DFT results

At the PBEsol level, an aluminum substitutional on tin (site 1 of 2) in tetragonal Sn6Ru4Ca (I-42m) (site fraction 1/18) shows an energy of substitution of 0.43 eV. At the r2SCAN+SOC level, Au substituting for V in orthorhombic CaVO3 (Pnma) (1 in 8) (remark: doubtful: it includes the strain energy of another functional's geometry) shows an energy of substitution of 7.80 eV. At the MACE-MPA-0 (machine-learned potential) level, an antimony substitutional on sulfur in monoclinic ordered AgAlS0.5Te1.5 (C2) (site fraction 1/6) shows an energy of substitution of 1.72 eV. At the optB86b-vdW level, an antimony substitutional on tin in L12 SnPt3 (Pm-3m) (site fraction 1/8) (remark: doubtful: it includes the strain energy of another functional's geometry) shows an energy of substitution of 0.98 eV. According to r2SCAN+SOC, a zinc substitutional on aluminum in tetragonal Al2PtHf2 (P4/mbm) (site fraction 1/16) (remark: doubtful: it includes the strain energy of another functional's geometry) has an energy of substitution of 0.71 eV. According to r2SCAN+SOC, a mercury substitutional on aluminum (site 1 of 3) in orthorhombic SnAl4Au3Y2 (C222) (site fraction 1/12) (remark: doubtful: it includes the strain energy of another functional's geometry) has an energy of substitution of 1.34 eV. According to PBEsol, a phosphorus substitutional on oxygen in pyrite iridium(IV) oxide (site fraction 1/16) has an energy of substitution of 1.78 eV. According to PBEsol, a chlorine substitutional on sulfur (next to 4 Ag and 2 Y) in monoclinic AgYCaS3 (C2/m) (site fraction 1/18) (remark: doubtful: it relaxed to a cell whose proportions differ from the given one's by over 8%) has an energy of substitution of 0.29 eV. At the LDA level, a molybdenum substitutional on indium (site 2 of 2) in epsilon-indium(II) selenide (P-6m2) (site fraction 1/16) (remark: doubtful: it includes the strain energy of another functional's geometry) shows an energy of substitution of 3.28 eV. According to PBEsol+D3(BJ), a germanium substitutional on silicon (site 1 of 2) in tetragonal ordered Mg0.5Cd0.5SiP2 (I-4) (site fraction 1/8) (remark: doubtful: it includes the strain energy of another functional's geometry) has an energy of substitution of 0.56 eV. At the PET-OMAD-S (machine-learned potential) level, a tantalum substitutional on hafnium (site 1 of 3) in rhombohedral Hf5N4 (R-3m) (site fraction 1/20) shows an energy of substitution of 1.63 eV. According to PET-MAD-S 1.6 (machine-learned potential), Mo substituting for Ti (next to 6 Al and 6 Ti) in TiAl (Pmma) (1 in 16) has an energy of substitution of 0.09 eV. At the SevenNet-0 (machine-learned potential) level, a titanium substitutional on scandium in cubic Ir7Sc4Ge6 (Im-3m) (site fraction 1/8) shows an energy of substitution of 0.63 eV. According to BEEF-vdW, Au substituting for Ru in RuRhPt2Al4 (P4mm) (1 in 4) has an energy of substitution of 1.52 eV. According to r²SCAN, a carbon substitutional on nitrogen (next to 6 Hf) in hexagonal ordered Hf0.75Zr0.25N (P-6m2) (site fraction 1/16) has an energy of substitution of 1.90 eV. At the HSE06 level, a fluorine substitutional on nitrogen (next to 6 Hf) in trigonal ordered Hf1.5Zr0.5N (P-3m1) (site fraction 1/12) shows an energy of substitution of 0.59 eV. According to PBEsol, a scandium substitutional on magnesium in cubic Mg2SiO4 (dimagnesium silicate) (Fd-3m) (site fraction 1/8) has an energy of substitution of 0.56 eV. At the optB86b-vdW level, a silver substitutional on nickel (12-fold site) in tetragonal Ni5TiSi (P4/mmm) (site fraction 1/20) (remark: doubtful: it includes the strain energy of another functional's geometry) shows an energy of substitution of 1.69 eV. According to r2SCAN+SOC, Nb substituting for Hf in Hf3ZrC2 (R-3m) (1 in 12) (remark: doubtful: it includes the strain energy of another functional's geometry) has an energy of substitution of 0.43 eV. At the LDA level, an arsenic substitutional on sulfur (4-fold site) in orthorhombic Bi2OS2 (Cmme) (site fraction 1/12) (remark: doubtful: it includes the strain energy of another functional's geometry) shows an energy of substitution of 1.69 eV. According to r²SCAN, a phosphorus substitutional on selenium (site 2 of 4) in monoclinic Mo4TaS6Se4 (Cm) (site fraction 1/8) (remark: doubtful: it includes the strain energy of another functional's geometry) has an energy of substitution of 1.36 eV. At the PBEsol level, P substituting for S in PtS (P42/mmc) (under +1.5% of biaxial strain in the (001) plane, 1 in 16) shows an energy of substitution of 0.60 eV. At the PBEsol level, an antimony substitutional on silicon (site 1 of 3) in rhombohedral MoCo2Si3 (R3m) (site fraction 1/12) shows an energy of substitution of 1.79 eV. According to r2SCAN+SOC, a lead substitutional on silver in tetragonal AgGaTe2 (silver gallium ditelluride) (P-4m2) (site fraction 1/8) (remark: doubtful: it includes the strain energy of another functional's geometry) has an energy of substitution of 1.00 eV.